1. Hg2GeSe4 (space group I-4), (100) surface: r2SCAN+rVV10 γ_surf 0.56 J/m^2